When a self-trapped electron in Cu2HfTe2S (C2/m) is calculated with r²SCAN (remark: no self-trapped carrier was found), the trapping energy is 0.00 eV.
When a small electron polaron in AsCdInS (No. 160) is calculated with r2SCAN+rVV10 (remark: no self-trapped carrier was found), the trapping energy is 0.00 eV.
When a self-trapped electron in Hf7ZrO16 (P1) is calculated with r²SCAN, the trapping energy is 0.57 eV, the level below conduction band is 1.48 eV and the distortion energy is 0.91 eV.
When a small electron polaron in N₂O₃Ti₃ (No. 8) is calculated with r²SCAN (remark: no self-trapped carrier was found), the trapping energy is 0.00 eV.
When a self-trapped hole polaron in reidite (O₄SiZr) (No. 88) is calculated with r²SCAN, the trapping energy is 0.44 eV, the level above valence band is 1.41 eV, the distortion energy is 0.97 eV and the hopping barrier is 0.07 eV.
We ran r2SCAN+rVV10 on a small electron polaron in ordered Mg₀.₅Zn₀.₅Se (No. 8) (remark: no self-trapped carrier was found) and found that its trapping energy is 0.00 eV.
We ran r²SCAN on a self-trapped hole polaron in Ag₂BeS₄Sn (No. 82) (remark: no self-trapped carrier was found) and found that its trapping energy is 0.00 eV.
We ran r²SCAN on a small electron polaron in O₂RbTm (No. 166) (remark: no self-trapped carrier was found) and found that its trapping energy is 0.00 eV.
When a self-trapped hole in C8H8Cu2N8 (P21/c) is calculated with r2SCAN+rVV10, the trapping energy is 0.20 eV, the level above valence band is 0.77 eV and the distortion energy is 0.57 eV.
We ran r²SCAN on a self-trapped hole polaron in LaPS (No. 62) (remark: no self-trapped carrier was found) and found that its trapping energy is 0.00 eV.
When a small electron polaron in Ca₅MgTe₆ (No. 12) is calculated with r2SCAN+rVV10 (remark: no self-trapped carrier was found), the trapping energy is 0.00 eV.
We ran r2SCAN+rVV10 on a small electron polaron in Ba₄O₃ (No. 215) (remark: no self-trapped carrier was found) and found that its trapping energy is 0.00 eV.
We ran r2SCAN+rVV10 on a self-trapped hole polaron in Se₄SnZn₂ (No. 82) (remark: no self-trapped carrier was found) and found that its trapping energy is 0.00 eV.
We ran r²SCAN on a self-trapped hole polaron in AuKS₅ (No. 72) (remark: no self-trapped carrier was found) and found that its trapping energy is 0.00 eV.
When a self-trapped hole in C6H7BrO3 (P212121) is calculated with r2SCAN+rVV10, the trapping energy is 0.21 eV, the level above valence band is 0.59 eV, the distortion energy is 0.38 eV and the hopping barrier is 0.06 eV.
When a self-trapped hole in Ca3AlP3 (Pnma) is calculated with r²SCAN (remark: no self-trapped carrier was found), the trapping energy is 0.00 eV.